First-principles data

Task: estimate the LAK result for monoclinic Ti₃Pb₃S₂O₂ (C2) (remark: doubtful: it includes the strain energy of another functional's geometry).
Answer: formation energy from the elements -1.10 eV/atom

Task: estimate the PBE+U result for NaBa2Mn3O6 (Fmmm).
Answer: formation energy from the elements -2.19 eV/atom

Task: estimate the DFT (PBE) result for NaS (Pm-3m) (remark: doubtful: it includes the strain energy of another functional's geometry).
Answer: formation energy from the elements -0.45 eV/atom
When Na2S2 (P-62m) is measured, the formation enthalpy is -94.9 kcal/mol, or -1.03 eV/atom (298 K).

Q: What does PET-OMAD-S (machine-learned potential) give for AuAg (Pm-3m)?
A: The formation energy from the elements is 0.00 eV/atom.
In the lab, Ag0.5Au0.5 (alloy, Fm-3m) shows a formation enthalpy of -0.95 kcal/mol, or -0.0412 eV/atom (solid solution).

Task: estimate the DFT (PBE) result for tetragonal NbMnC (I4̄m2) (remark: doubtful: it includes the strain energy of another functional's geometry).
Answer: formation energy from the elements -0.11 eV/atom

Q: What does DFT-LDA give for rhombohedral Y₂HgP₂Br₂ (R3m)?
A: The formation energy from the elements is -1.21 eV/atom.

Q: What does DFT (PBEsol) give for trigonal K₃NaSe₂O₆ (P3̄)?
A: The formation energy from the elements is -1.50 eV/atom.

Q: What does WC give for monoclinic Ti₃CuAl₂ (P2/m) (remark: doubtful: it includes the strain energy of another functional's geometry)?
A: The formation energy from the elements is -0.30 eV/atom.

Q: What does WC give for triclinic AgSnF₆ (P1̄) (remark: doubtful: it relaxed to a cell whose proportions differ from the given one's by over 8%)?
A: The formation energy from the elements is -1.98 eV/atom.

Q: What does DFT (PBEsol) give for tetragonal Sr₂TiNbO₆ (P4/mmm)?
A: The formation energy from the elements is -3.11 eV/atom.

Q: What does r2SCAN meta-GGA give for tetragonal VTaO₄ (I4₁md)?
A: The formation energy from the elements is -2.97 eV/atom.

Q: What does r2SCAN meta-GGA give for orthorhombic Pb₂MgSe₂Te (Immm)?
A: The formation energy from the elements is -0.79 eV/atom.

Task: estimate the LAK result for tetragonal YSc₂N₃ (I4/mmm).
Answer: formation energy from the elements -1.97 eV/atom

Q: What does DFT (PBE) give for monoclinic PtPd₂IrSi₄ (Pm)?
A: The formation energy from the elements is -0.63 eV/atom.

Q: What does SevenNet-0+D3(BJ) (machine-learned potential) give for monoclinic Cd₃In₂GeO₈ (Cm)?
A: The formation energy from the elements is -1.41 eV/atom.

Task: estimate the DFT-LDA result for YScNi2Ga10 (Pmmm).
Answer: formation energy from the elements -0.51 eV/atom

Q: What does r2SCAN meta-GGA give for monoclinic RuPtNi₂Ge₄ (Pm) (remark: doubtful: it includes the strain energy of another functional's geometry)?
A: The formation energy from the elements is -0.32 eV/atom.

Task: estimate the DFT (PBEsol) result for CoNi2Si6 (Immm).
Answer: formation energy from the elements -0.52 eV/atom

Task: estimate the DFT (PBEsol) result for PbAl2HfO6 (R32).
Answer: formation energy from the elements -2.64 eV/atom

Task: estimate the DFT (PBE) result for rhombohedral Ga₂AlN₃ (R3).
Answer: formation energy from the elements -0.75 eV/atom

Task: estimate the DFT-LDA result for trigonal NbMo₂S₃Se₃ (P3m1) (remark: doubtful: it includes the strain energy of another functional's geometry).
Answer: formation energy from the elements -0.95 eV/atom

Task: estimate the DFT (PBE) result for Ti4InAlO2 (P-6m2).
Answer: formation energy from the elements -1.38 eV/atom

Task: estimate the PET-MAD-S 1.6 (machine-learned potential) result for trigonal Ta₂Sn₂S₆TeSe (P3m1) (remark: doubtful: it includes the strain energy of another functional's geometry).
Answer: formation energy from the elements -0.70 eV/atom

Task: estimate the DFT (PBE) result for orthorhombic Pd₅IrGeSi₂ (Amm2).
Answer: formation energy from the elements -0.55 eV/atom